Simulation summary

Crystal, Space group, System, Theory, Remark, E_f [eV atom⁻¹]
Zr3TaSi4C8, "P1, No. 1", -, optB88-vdW, doubtful: it includes the strain energy of another functional's geometry, -0.1
Fe5In, "P-3m1, No. 164", -, DFT-PBEsol, -, 0.1
Ta3SnC4, "Pm, No. 6", -, DFT-r2SCAN, -, 0.5
InGaTeS, "Cm, No. 8", "Cm configuration, 50% heteroatomic pairs", PET-OMat-S (machine-learned potential), doubtful: it includes the strain energy of another functional's geometry, -0.4